Crystal & Case & Functional & Remark & Bader charge transfer per unit area, Cl (positive when the Cl donates electrons) [e/nm²] \\
\hline
(111)-oriented CoSi$_2$–Cl–CoSi$_2$ sandwich with Si-terminated CaF2-structure leads and 8.2 interlayer atoms per nm² & stacking from bottom to top, close-packed rows parallel, leads aligned & r²SCAN & an idealized interface; a lower structure may exist & -6.1 \\
the hcp Ru(10-10) / 6.9 Cl atoms per nm² / hcp Ru(10-10) junction & listed from the bottom up, close-packed rows parallel & r²SCAN & an idealized interface & -3.5 \\
Ir/Ir via interface, fcc (111) on both sides, with 3.5 Cl atoms/nm² at the interface & stack order from bottom to top, close-packed directions parallel, twin-related electrodes & r²SCAN & an idealized interface & -1.2 \\
the C11b WSi2(110) / 7.1 Cl atoms per nm² / C11b WSi2(110) junction & listed from the bottom up, close-packed rows parallel & r²SCAN & an idealized interface & -4.8 \\
B20 CoSi(001)/Cl/B20 CoSi(001) junction with 7.8 Cl atoms/nm² & bottom layer named first, in-plane close-packed directions parallel & r²SCAN & an idealized interface & -4.9 \\